compound & space group & functional & remark & energy of mixing ΔE_mix (reference states: ScCu₅ and ScAg₅, both in space group F4̄3m) [meV/atom] \\
\hline
Ag₄CuSc & R3m & r2SCAN meta-GGA & doubtful: the cell and its end members may not have kept one structure & 7.842 \\